* Al1 Ga1 In1 P3 (No. 156), in the unit cell of InGaAlAs3: HSE06 calculated electronic band gap 1.43 eV
* Al2 As1 In1 N2 (No. 119): PET-OMAD-S (machine-learned potential) enthalpy of formation -0.43 eV/atom